{"formula": "cubic K2TaNbO6", "sg": "#225", "case": "Na on the K site (Na_K), 1 in 6", "xc": "DFT-PBE", "substitution energy [eV]": 0.14}
{"formula": "orthorhombic Ta2WTiSi4", "sg": "#25", "case": "Sc on the Ta site (Sc_Ta) (next to 6 Si, 2 Ta and 4 W), 1 in 8", "xc": "PET-OMat-S (machine-learned potential)", "substitution energy [eV]": -0.17}
{"formula": "Al4PAs3", "sg": "Pmm2", "case": "Te substituting for As (site 2 of 2), 1 in 12", "xc": "DFT-r2SCAN", "remark": "doubtful", "substitution energy [eV]": 1.50}
{"formula": "ScInGaN3", "sg": "P3m1", "case": "Zn substituting for Ga, 1 in 4", "xc": "DFT-r2SCAN", "remark": "doubtful: it includes the strain energy of another functional's geometry", "substitution energy [eV]": 1.58}
{"formula": "hexagonal WMoSe4", "sg": "#187", "case": "Sc on the W site (Sc_W), 1 in 4", "xc": "SevenNet-0 (machine-learned potential)", "remark": "doubtful: it includes the strain energy of another functional's geometry", "substitution energy [eV]": -1.17}
{"formula": "WGeSi", "sg": "I4mm", "case": "In substituting for Ge, 1 in 9", "xc": "PET-MAD-S 1.6 (machine-learned potential)", "substitution energy [eV]": 1.31}
{"formula": "tetragonal cadmium aluminum sulfide", "sg": "#141", "case": "Si on the Al site (Si_Al), 1 in 8", "xc": "DFT (LDA)", "substitution energy [eV]": 2.51}
{"formula": "GeSi5N8", "sg": "I-4", "case": "S substituting for N (next to 1 Ge and 2 Si), 1 in 16", "xc": "SevenNet-l3i5 (machine-learned potential)", "substitution energy [eV]": 3.48}
{"formula": "delafossite copper aluminum dioxide", "sg": "#166", "case": "Ge on the Al site (Ge_Al), under +0.8% of biaxial strain in the (0001) plane, 1 in 7", "xc": "DFT-r2SCAN", "remark": "doubtful: it includes the strain energy of another functional's geometry", "substitution energy [eV]": 6.24}
{"formula": "cubic calcium difluoride", "sg": "#225", "case": "O on the F site (O_F), 1 in 16", "xc": "optB88-vdW", "remark": "doubtful: it includes the strain energy of another functional's geometry", "substitution energy [eV]": 4.48}
{"formula": "Ge2Si3", "sg": "C2/m", "case": "As substituting for Ge (next to 1 Ge and 3 Si), 1 in 12", "xc": "DFT-PBEsol", "substitution energy [eV]": 0.48}
{"formula": "orthorhombic Ti2HfCN2", "sg": "#44", "case": "Zr on the Ti site (Zr_Ti) (site 2 of 2), 1 in 10", "xc": "DFT-r2SCAN", "substitution energy [eV]": 0.13}
{"formula": "monoclinic WMoTe4", "sg": "#11", "case": "Ta on the W site (Ta_W), 1 in 4", "xc": "PET-OMAD-S (machine-learned potential)", "remark": "doubtful: it includes the strain energy of another functional's geometry", "substitution energy [eV]": -0.89}
{"formula": "cubic rhenium(VI) oxide", "case": "Ta on the Re site (Ta_Re), 1 in 8", "xc": "PET-MAD-S 1.6 (machine-learned potential)", "substitution energy [eV]": -3.79}
{"formula": "trigonal Hf5NbCN5", "sg": "#156", "case": "vanadium on the Hf site (site 4 of 5), 1 in 15", "xc": "SevenNet-l3i5 (machine-learned potential)", "substitution energy [eV]": 2.05}
{"formula": "triclinic zirconium chloride", "sg": "#2", "case": "Br on the Cl site (Br_Cl) (1-fold site), 1 in 24", "xc": "r²SCAN+D3(BJ)", "substitution energy [eV]": 0.40}
{"formula": "hexagonal MoNbSe4", "sg": "#187", "case": "Cr on the Mo site (Cr_Mo), 1 in 4", "xc": "PET-OMat-S (machine-learned potential)", "remark": "doubtful: it includes the strain energy of another functional's geometry", "substitution energy [eV]": 0.80}
{"formula": "monoclinic MgZn2O3", "sg": "#8", "case": "La on the Mg site (La_Mg) (site 1 of 2), 1 in 6", "xc": "MACE-MPA-0 (machine-learned potential)", "substitution energy [eV]": -0.17}
{"formula": "rock salt strontium monoselenide", "case": "S on the Se site (S_Se), 1 in 16", "xc": "PET-OMat-S+D3(BJ) (machine-learned potential)", "substitution energy [eV]": -0.34}
{"formula": "Sn3SeTe2", "sg": "P-3m1", "case": "As substituting for Se, under -0.75% of biaxial strain in the (0001) plane ({111} on the underlying cubic axes), 1 in 4", "xc": "DFT-PBEsol", "substitution energy [eV]": 0.80}
{"formula": "InAlP2", "sg": "P-4m2", "case": "Ge substituting for Al, 1 in 8", "xc": "DFT-PBE", "remark": "doubtful", "substitution energy [eV]": 2.02}
{"formula": "Mg5ZnO6", "sg": "C2/m", "case": "P substituting for O (next to 4 Mg and 2 Zn), 1 in 12", "xc": "DFT (LDA)", "remark": "doubtful: it includes the strain energy of another functional's geometry", "substitution energy [eV]": 8.55}
{"formula": "cubic GaIn3N4", "sg": "#215", "case": "Mg on the Ga site (Mg_Ga), 1 in 4", "xc": "PET-OMAD-S (machine-learned potential)", "substitution energy [eV]": 0.38}
{"formula": "IrPt3Si4", "sg": "Pm", "case": "Zn substituting for Si (site 4 of 4), 1 in 16", "xc": "PET-OMat-S (machine-learned potential)", "substitution energy [eV]": 0.55}